First-principles data

Interstitial Ac in AcCl3 (P63/m) was studied in r2SCAN+rVV10 with HSE06 band edges, where its number of unpaired electrons in the +3 charge state equals 0.00, its number of unpaired electrons in the +2 charge state equals 1, its number of unpaired electrons in the +1 charge state equals 2, its number of unpaired electrons in the 0 charge state equals 1 and its number of unpaired electrons in the -1 charge state equals 0.00.